Calculated properties

At the r2SCAN+rVV10 level, a-(SiO2)0.6(SrO)0.24(CaO)0.16 (remark: a learned potential made the glass) shows a mass per unit volume of 3.11 g/cm^3.
At the r2SCAN+rVV10 level, a-Al0.76Si0.24O0.679N0.627 (remark: a learned potential made the glass) shows a vibrational specific heat (harmonic, T = 100 K) of 0.200 J/(g K), a vibrational specific heat (harmonic, T = 150 K) of 0.369 J/(g K), a vibrational specific heat (harmonic, T = 200 K) of 0.522 J/(g K), a vibrational specific heat (harmonic, T = 250 K) of 0.651 J/(g K), a vibrational specific heat (harmonic, T = 300 K) of 0.756 J/(g K) and a vibrational specific heat (harmonic, T = 400 K) of 0.904 J/(g K).